First-principles data

CsNdTe2 [R-3m]
functional: r2SCAN+rVV10
crystal density: 5.35 g/cm^3
energy relative to competing phases: -100 meV per atom

Nb2MnB2 [P4/mbm]
functional: r2SCAN meta-GGA
crystal density: 7.57 g/cm^3
energy relative to competing phases: 45 meV per atom
cohesive energy: 6.33 eV/atom
N(E_F): 0.60 per eV per atom